Calculated properties

At the GGA-PBEsol level, the (10-10) surface of CrPdAs [P-62m] (5.6 Å film) shows an E_surf of 1.31 J/m².

At the HSE06 level, the (100) face of tetragonal LaNiRuGe₂ [I4̄m2] (10.2-Å-thick slab) (remark: doubtful: it includes the strain energy of another functional's geometry) shows an E_surf of 1.52 J/m².

According to GGA-PBEsol, the (0001) surface of Rh2Au3Zn4 [P-3m1] (8.2 Å film) has an E_surf of 1.28 J/m².

At the LDA level, the (112̄0) face of rhombohedral ordered MgSe₀.₅Te₀.₅ [R3̄m] (6.0-Å-thick slab) shows an E_surf of 0.91 J/m².